{"compound": "cubic CaLuPd2", "space_group": "Fm-3m", "method": "PBE", "density [g/cm³]": 8.44, "energy above competing phases [meV/atom]": 35, "cohesive energy [eV/atom]": 4.15, "states at Fermi level [per eV per atom]": 0.51}
{"compound": "monoclinic As2HgO8Ti", "space_group": "C2/m", "method": "r2SCAN+rVV10", "electron effective mass [electron masses]": 1.84}